low-density a-InGaZnO₄ model with ρ = 5.53 g·cm⁻³, O atom (bonded to 2 In, 1 Ga and 1 Zn; 3.07 Å from the defect) at interstitial H (charge -1; as a hydroxyl; nearest metals Zn at 2.4 Å, In at 2.5 Å, In at 2.5 Å, In at 2.6 Å and Ga at 2.9 Å) / r²SCAN (remark: such values missed their lab check; a learned potential made the glass; it may ionize in a larger cell; metals trap two of the electrons, and in HSE06 such forms are almost never as stable as charge +1) / C_Q(¹⁷O): -3.68 MHz / EFG asymmetry parameter η: 0.50